First-principles data

Formula; Space group; Case; Method; Remark; Unpaired electrons (charge +2); Unpaired electrons (charge +1)
W2O3(PO4)2; Pnma; O vacancy, site 4c at 0.33 0.25 0.52; r2SCAN with HSE06 band edges; further charges may be stable; 0.00; 1